Calculated properties

W(110) (clean surface), reaction HfCp(NMe2)3 → Hf(C5H5)(NMe2)2* + NMe2* (HfCp(NMe2)3 = (cyclopentadienyl)tris(dimethylamido)hafnium) at a full inhibitor layer of pyridine (bound by pyridine → C5H4N* + ½ H2; 4.7 per nm²), less one molecule per cell,, 1.48 nm² periodic slab, gas held at 10 Pa by transition-state theory on rev-vdW-DF2//r²SCAN+rVV10 (remark: not checked against measurements; a structure isn't fully relaxed; from a constrained structure, not a true saddle; the inhibitors move aside, over an unknown barrier; with estimated vibrations) => log10 of the rate constant of the reaction from the adsorbed state in s⁻¹ (250 °C) -23.0
Hf-substituted perovskite SrTiO3 (1 Hf on Ti sites per 4 formula units), (111) film at 0% biaxial strain, space group P1, pseudocubic axes a ≤ b ≤ c, single domain at 0 K and fixed strain by r²SCAN+rVV10 with PBEsol's Born charges and ε∞ (remark: this method missed its lab check; for one orientation of the dopants; the cell is polar, so this may be a frozen ferroelectric's response; omits the quantum motion that keeps real SrTiO3 non-polar) => mean static permittivity 119, static permittivity normal to the film 104, static permittivity along a 144, static permittivity along b 163, static permittivity along c 50.5
SiH3CH3(ads) → CH3(ads) + SiH3(ads) on mixed-terminated (Si/Ti) Ti5Si3(0001) by harmonic transition-state theory on optB88-vdW//rev-vdW-DF2 (remark: the same calculation in rev-vdW-DF2 missed its lab check on barriers; the program warned about an electronic state; it probably has a faster way to split) => log10 of the forward rate constant in s⁻¹ (200 °C) 1.5, log10 of the forward rate constant in s⁻¹ (300 °C) 3.6, log10 of the forward rate constant in s⁻¹ (400 °C) 5.0, log10 of the backward rate constant in s⁻¹ (300 °C, per site at unit coverages) -1.2, log10 of the reaction probability per collision from the gas (300 °C) 0.0
clean TiN(100) surface, C atom (in C9H17HfN2; bonded to H, 2 C and Hf; one of 5 alike) of the adsorbed product of the step HfCp(NMe2)3 → Hf(C5H5)(NMe2)2* + NMe2*, surface coverage 0.86 nm⁻² by RPBE ΔSCF on r²SCAN+rVV10 geometries (remark: not checked against measurements; the program warned about the relaxation's electronic state; the product may have lower forms) => core-level C 1s binding-energy shift (relative to C bonded to H, 2 C and Hf in gaseous HfCp(NMe2)3, after adding the adsorbate-free surface's work function) -1.86 eV
Ir (Fm-3m) by r²SCAN (remark: not checked against measurements) => bulk ballistic conductance per area at 300 K (along [100]) 2.02 ×10¹⁵ S/m²
alpha-quartz SiO2 (P3221), B on Si's site next to interstitial Cu, charge -1, spin 1/2, about C2 symmetry, nucleus: O with 2 Si at 1.61 to 1.62 Å, 3.39 Å from the atom with the most spin, mean of 2 alike by HSE06 (remark: this charge is never the stable one) => principal ¹⁷O hyperfine value (smallest in size) -4.91 MHz, principal ¹⁷O hyperfine value (middle in size) -4.98 MHz, principal ¹⁷O hyperfine value (largest in size) -7.11 MHz, core-polarization part of the isotropic ¹⁷O hyperfine coupling 0.29 MHz
amorphous In-Ga-Zn oxide (In:Ga:Zn = 2:1:2), O atom (bonded to 1 In, 1 Ga and 1 Zn; 3.75 Å from the defect) at interstitial H (charge -1; as a hydroxyl; nearest metals Zn at 2.3 Å, Ga at 2.5 Å, Ga at 2.5 Å, Zn at 2.6 Å and Zn at 2.8 Å) by LAK on r²SCAN geometries (remark: such values missed their lab check; a learned potential made the glass; metals trap two of the electrons, and in HSE06 such forms are almost never as stable as charge +1) => quadrupole coupling C_Q of ¹⁷O 3.90 MHz
Ge–Si bond cleavage in GeH2(SiH3)-SiH3 (a cluster model of SiGe) by F⁻ in aqueous solution, reactants plus 3 explicit H2O, etchant conc. 1 M, direct non-adduct route by r²SCAN-D4/SMD//B3LYP-D4 (remark: this method missed its lab check; the change with temperature is unreliable; ωB97M-V's barriers for Ge and SiGe are far above those from measured etch rates) => log10 of the Eyring rate per bond in s⁻¹ (80 °C, 1 mol/L of etchant) -14.3
a-Si3N4 surface bearing 4.3 NH2 groups and 4.3 NH groups per nm², MoO2Cl2 adsorbed on a full inhibitor layer of 1,2-ethanedithiol (bound by ethanedithiol + NH2* → C2H5S2* + NH3; 3.4 per nm²), less one molecule per cell,, A = 1.16 nm² per cell by transition-state theory on ωB97M-V//r²SCAN+rVV10 (remark: not checked against measurements; one patch of a glass that a learned potential made; the reference layer relaxed to a lower form; the slab has a lower form; with estimated vibrations) => Arrhenius activation energy of molecular desorption (400 °C) 0.94 eV, log10 of the rate constant of molecular desorption in s⁻¹ (250 °C) 9.7, log10 of the rate constant of molecular desorption in s⁻¹ (400 °C) 11.8, log10 of the rate constant of molecular desorption in s⁻¹ (550 °C) 13.0
Ag(111) with a terrace Br coverage of 0.9 nm⁻², etch step *AgBr + *Br → AgBr2(g) (the Ag is an adatom, and takes Br from the terrace), surface area of 1.15 nm² per cell by transition-state theory on rev-vdW-DF2//r²SCAN+rVV10 (remark: not checked against measurements; the products lie above the transition state) => log10 of the rate constant of crossing the barrier in s⁻¹ (25 °C) 11.4, log10 of the rate constant of crossing the barrier in s⁻¹ (250 °C) 11.8, log10 of the rate constant of crossing the barrier in s⁻¹ (600 °C) 12.1
free-standing HfO2(111) (rhombohedral R3 parent phase, thickness of 5 cation layers), indexed on a 5.1 × 5.1 × 5.1 Å cell, at -1.5% biaxial strain, bare, faces named by its polarization as cut by r²SCAN+rVV10 (remark: this method missed its lab check; the film left that phase as it relaxed, and what it became depends on the search) => change from the bulk in the spacing between cation layers 1 and 2 (counted from the polarization's positive face) -3.4 %, change from the bulk in the spacing between cation layers 2 and 3 (counted from the polarization's positive face) -1.3 %, change from the bulk in the spacing between cation layers 3 and 4 (counted from the polarization's positive face) -1.3 %, change from the bulk in the spacing between cation layers 4 and 5 (counted from the polarization's positive face) -3.4 %
0.5 ML O(3-fold hollow)/Mo(110)-(2×1), O atom (bonded to H and O; donating an H bond to O) of intact adsorbed H2O2, surface coverage 0.89 nm⁻² by RPBE ΔSCF on r²SCAN+rVV10 geometries (remark: not checked against measurements; at best metastable, as a reacted form is lower) => core-level O 1s binding-energy shift (relative to O bonded to H and O in gaseous H2O2, after adding the adsorbate-free surface's work function) -3.34 eV